First-principles data

Crystal & Case & Functional & Remark & Result \\
\hline
an isolated pair of neutral Fe and Zr atoms & lowest electronic state found, the interaction energy over the bare nuclei's repulsion & scalar-relativistic r²SCAN & not checked against measurements & screening function Φ(R = 0.6 Å) 0.0379; screening function Φ(R = 0.7 Å) 0.0246; screening function Φ(R = 0.8 Å) 0.0154 \\
diamond cubic elemental silicon & substitutional Co dopant (CoSi), 1 × 10²⁰ cm⁻³ neutral defects, each with 1 unpaired spin & PBEsol (partly with r²SCAN force constants) + T-matrix and Boltzmann transport & the same calculation in r2SCAN missed its lab check; leaves out scattering by the defect's spin or reorientation; rough, as its electronic state depends on the k-points & average rate of phonon scattering by defects at 1 THz 8.2 ns⁻¹; average rate of phonon scattering by defects at 1.5 THz 310 ns⁻¹; average rate of phonon scattering by defects at 2 THz 250 ns⁻¹; average rate of phonon scattering by defects at 3 THz 150 ns⁻¹; average rate of phonon scattering by defects at 4 THz 110 ns⁻¹; average rate of phonon scattering by defects at 6 THz 100 ns⁻¹ \\
otherwise clean Ge(001)-2×1 under −1.5% in-plane strain & reaction Cl* + H* → HCl(g) (recombinative desorption) at neighbouring atoms of two dimers in one row (Ge-Cl and Ge-H), surface cell area 2.48 nm² & RPBE//r²SCAN+rVV10 & r2SCAN+rVV10 missed its lab check on barriers & activation energy 1.13 eV; Ea,rev (from adsorbed products) 0.04 eV; Ea,overall incl. desorption (largest energy increase from any state to a later one) 1.13 eV \\
CH3CH2C(O)CCHCCHCH* dissociation into CH3CH2C(O)CCHC* and C2H2* on Mo(110) & - & RPBE//rev-vdW-DF2 & the barrier may be too low, as DFT didn't follow the whole path & activation energy (Ea) relative to the adsorbed reactant state 0.70 eV \\